Simulation summary

## Tl4GeTe3 [Cc]
HSE06 results
calculated smallest direct gap: 0.74 eV
bandgap calculated with spin–orbit coupling (SOC): 0.39 eV